First-principles data

## Nb₄C₂SbP [No. 187]
DFT-r2SCAN results
N(E_F) with SOC: 0.46 per eV per atom

## ScAg₂Zn₉ [No. 166]
DFT-r2SCAN results
main component V_zz of the EFG tensor at Sc: 1.72 ×10²¹ V/m²
η of the EFG at Sc: 0.00
magnitude of e²qQ/h at the Sc site: 9.13 MHz
highest ν_NQR(Sc): 1.96 MHz
main component V_zz of the EFG tensor at Ag: 0.91 ×10²¹ V/m²
η of the EFG at Ag: 0.00

## K₃PrNd₂S₆ [No. 12]
r2SCAN+rVV10 results
electron effective mass: 0.56 m_0

## Sr₂NiO₃Cl [No. 129]
DFT-HSE06 results
theoretical E_g (one spin channel): 2.83 eV